| Compound | Space group | Case | Functional | Isotropic HFCC for ¹³C [MHz] | ¹³C anisotropic hyperfine parameter b (A∥ = a + 2b) [MHz] | Voronoi spin population of the atom [electrons] |
|---|---|---|---|---|---|---|
| cubic carbon | Fd$\bar{3}$m | Al-vacancy complex, charge -2, spin 1/2, about C2h symmetry, nucleus: C with 4 C at 1.53 to 1.55 Å, 2.45 Å from the atom with the most spin, mean of 4 alike | DD-PBE0 on HSE06 geometries | 7.12 | 1.76 | 0.011 |